First-principles data

Compound & Symmetry & Case & Theory & Remark & Isotropic ¹⁷⁷Hf hyperfine coupling a [MHz] & Axial ¹⁷⁷Hf hyperfine coupling b (A∥ = a + 2b) [MHz] \\
\hline
monoclinic HfO$_2$ & P2$_1$/c, #14 & complex formed by the oxygen self-interstitial and the oxygen self-interstitial, charge -1, spin 1/2, about C1 symmetry, nucleus: Hf with 8 O at 2.06 to 2.31 Å, 2.09 Å from the atom with the most spin & DD-PBE0 on HSE06 geometries & this charge is never the stable one; the isotropic part lacks core polarization & -27.2 & -0.60 \\